DFT results

formula & space group & method & bulk modulus [GPa] \\
\hline
Cu6I5Br & P3m1 & r2SCAN+rVV10 & 26 \\
rhombohedral LiSbTeO6 & R3, #146 & r²SCAN & 132 \\
rhombohedral CrCaF6 & R-3, #148 & r2SCAN+U & 12 \\
orthorhombic FeCaO3 & Pnma, #62 & r²SCAN & 175 \\
tetragonal TlNbTi2 & P4/mmm, #123 & r²SCAN & 118 \\
Tm2S3 & Ia-3 & r²SCAN & 73 \\
NaAl(CO3)(OH)2 & Imma & r²SCAN & 61 \\
monoclinic Ba4Si3Br2 & P21/c, #14 & r2SCAN+rVV10 & 34 \\